compound & space group & method & result \\
\hline
hexagonal YGaO3 & No. 185 & r2SCAN meta-GGA & shear modulus 80 GPa; E-modulus 208 GPa \\
Rb2BaCu & No. 164 & DFT-LDA & average volume per atom 51.2 Å³/atom \\